Calculated properties

When HfTiGe2Si2 (F222) (biaxially strained by -0.8% in the (010) plane) is calculated with PBE, the density of states within about 0.2 eV of the Fermi level is 0.345 states/eV per atom, the energy relative to the unstrained cell is 2.611 meV/atom and the mean in-plane stress, positive in tension is -3.071 GPa.